Computed values

Compound  Case  Theory  Remark  Result
the aqueous cleavage of the Si-Si bond of SiH2(SiH3)-SiH3 (a cluster model of silicon) by NH2O⁻  3 further explicit waters, etchant at 1 mol/L, associative path  PBE0-D3(BJ)/SMD//B3LYP-D4  this method missed its lab check; the change with temperature is unreliable  log10 of the reaction rate per bond in 1/s from the Eyring equation at 80 °C with 1 M etchant 0.7
H3O⁺-mediated In–N bond hydrolysis in In(OH)F(H2O)–NHIn(OH)2(H2O) (InN cluster model) in aqueous solution  reactants plus 3 explicit H2O, etchant conc. 1 M, hydrolysis route  ωB97M-V/C-PCM//B3LYP-D4  this method missed its lab check; the change with temperature is unreliable; the metal has fewer neighbors than in many solids, so may react far more easily than its film; the metal may hold too few waters; ωB97M-V's barriers on metals are below measured ones; forms with a further bridge, which can be much lower, were left out  log10 of the reaction rate per bond in 1/s from the Eyring equation at 80 °C with 1 M etchant 0.8; log10 of the reaction rate per bond in 1/s from the Eyring equation at 160 °C with 1 M etchant 3.0
the aqueous cleavage of the Si-O bond of Si(OH)F2-OSiH3 (a cluster model of SiO2) by HF2⁻  3 further explicit waters, etchant at 1 mol/L, associative path  LC-ωPBE-D3(BJ)/SMD//B3LYP-D4  this method missed its lab check; the change with temperature is unreliable  log10 of the reaction rate per bond in 1/s from the Eyring equation at 80 °C with 1 M etchant 5.8
aqueous cleavage of the Si-O bond of Si(CH3)2(CH2OC(O)(C(CH3)(=CH2)))-OCH2CH3 by OH⁻  associative pathway, 3 additional explicit waters, etchant concentration 1 mol/L  r2SCAN-D4/SMD//B3LYP-D4  this method missed its lab check; the change with temperature is unreliable  log10 of the reaction rate per bond in 1/s from the Eyring equation at 80 °C with 1 M etchant 3.1
cleavage of the Si–F bond in the Si(SiH3)3–F cluster model of halogen-etched silicon by OH⁻ in aqueous solution  no further explicit waters, etchant at 1 mol/L, associative path  ωB97M-V/C-PCM//B3LYP-D4  this method missed its lab check; the change with temperature is unreliable; with so few waters the separated reactants lie too high, so the etchant seems too reactive  log10 of the reaction rate per bond in 1/s from the Eyring equation at 80 °C with 1 M etchant 8.1
wet-chemical oxidation of the Ge-Si bond in native-oxide-capped SiGe (Ge(OSiH3)(SiH3)2-SiH3 cluster) by aqueous PAA (peracetic acid)  1 M etchant, +3 explicit H2O, multi-step oxidation  LC-ωPBE-D3(BJ)/SMD//B3LYP-D4  this method missed its lab check; the change with temperature is unreliable; ωB97M-V's barriers for Ge and SiGe are far above those from measured etch rates  log10 of the reaction rate per bond in 1/s from the Eyring equation at 80 °C with 1 M etchant -3.7
aqueous reaction Si(OH)3-OH + HF2⁻ (Si–O bond scission)  no further explicit waters, etchant at 1 mol/L, associative path  DLPNO-CCSD(T)/CBS//B3LYP-D4 plus ωB97M-V/SMD solvation  this method missed its lab check; the change with temperature is unreliable; with so few waters the separated reactants lie too high, so the etchant seems too reactive  log10 of the reaction rate per bond in 1/s from the Eyring equation at 80 °C with 1 M etchant 7.5
Ga(OH)2(H2O)-PH2 + HO2⁻ reaction in aqueous solution (Ga–P bond oxidation, GaP cluster model)  1 M etchant, +3 explicit H2O, multi-step oxidation  r2SCAN-D4/SMD//B3LYP-D4  this method missed its lab check; the change with temperature is unreliable; B3LYP-D4 and ωB97M-V disagree, so the saddle may be misplaced; the metal has fewer neighbors than in many solids, so may react far more easily than its film; the metal may hold too few waters; ωB97M-V's barriers on metals are below measured ones  log10 of the reaction rate per bond in 1/s from the Eyring equation at 80 °C with 1 M etchant 4.6
OH⁻-mediated Si–O bond breaking with N(CH3)4⁺ participation in the SiO2 model compound SiF3-OSiH3 in water  3 additional explicit water molecules, 1 M preassociated etchant, associative pathway  LC-ωPBE-D3(BJ)/SMD//B3LYP-D4  this method missed its lab check; the change with temperature is unreliable  log10 of the pseudo-first-order Eyring rate constant per bond in s⁻¹ at 80 °C and 1 mol/L preassociated etchant 2.4
the aqueous cleavage of the Ti-N bond of Ti(OH)3-NH2 (a cluster model of the oxidised surface of a nitride of Ti) by H3PO4  3 further explicit waters, etchant at 1 mol/L, a path on which the metal first binds the new group  PBE0-D3(BJ)/SMD//B3LYP-D4  this method missed its lab check; the change with temperature is unreliable; the metal has fewer neighbors than in many solids, so may react far more easily than its film; the metal may hold too few waters; ωB97M-V's barriers on metals are below measured ones  log10 of the reaction rate per bond in 1/s from the Eyring equation at 80 °C with 1 M etchant 6.7; log10 of the reaction rate per bond in 1/s from the Eyring equation at 160 °C with 1 M etchant 8.1
the aqueous cleavage of the Si-H bond of SiH(SiH3)2-H (a cluster model of silicon) by OH⁻  1 further explicit water, etchant at 1 mol/L, associative path  PBE0-D3(BJ)/SMD//B3LYP-D4  this method missed its lab check; the change with temperature is unreliable; with so few waters the separated reactants lie too high, so the etchant seems too reactive  log10 of the reaction rate per bond in 1/s from the Eyring equation at 80 °C with 1 M etchant 5.6
Si–O bond cleavage in Si(OSiH3)F2-OSiH3 (a cluster model of SiO2) by aqueous NH2OH attacking through its O atom  associative pathway, 3 additional explicit waters, etchant concentration 1 mol/L  LC-ωPBE-D3(BJ)/SMD//B3LYP-D4  this method missed its lab check; the change with temperature is unreliable  log10 of the reaction rate per bond in 1/s from the Eyring equation at 80 °C with 1 M etchant 4.3